DFT results

r2SCAN meta-GGA run on Pd6InSb2 (P-62m, #189) finished: width of the energy range where the principal components of Re ε differ in sign = 0.00 eV, average interband ε₂ between 800 and 2500 nm = 46
r2SCAN meta-GGA run on Mn2Au5 (C2/m, #12) finished: Mn 3d orbital occupancy per atom = 5.5, manganese 3d band centre (filled states only, Fermi level at zero) = -3.54 eV, Au 5d orbital occupancy per atom = 9.7, gold 5d band centre (filled states only, Fermi level at zero) = -4.79 eV
r2SCAN meta-GGA run on K2BaPuO4 (P2/m, #10) finished: ΔE_f = -2.58 eV/atom
r2SCAN meta-GGA run on CdHfSiO5 (C2/c, #15) finished: average Bader charge of Cd = 1.39 e, average Bader charge of Hf = 2.78 e, average Bader charge of Si = 3.32 e, average Bader charge of O = -1.50 e
r²SCAN+rVV10 run on C8H6N4O8 (P21/c) finished: ΔE_f = -0.14 eV/atom
r2SCAN meta-GGA run on Zr2CoSn2 (C2/m) finished: volume per atom = 20.2 A^3/atom
r²SCAN+rVV10 run on xilingolite (Pb3Bi2S6) finished: energy above the convex hull = 4 meV atom⁻¹, atomization energy per atom = 3.56 eV/atom, volumetric mass density = 7.10 g/cc, E_form (SOC) = -0.447 eV/atom [experiment: density = 7.07 g/cm³ (xilingolite, calculated from measured cell, X-ray cell)]
r2SCAN meta-GGA run on TiRuPdAl (P4mm, #99) finished: 3d-projected local density of states at the Fermi level per eV per titanium atom = 0.80, 4d-projected local density of states at the Fermi level per eV per ruthenium atom = 0.47, 4d-projected local density of states at the Fermi level per eV per palladium atom = 0.22, 3p-projected local density of states at the Fermi level per eV per aluminum atom = 0.21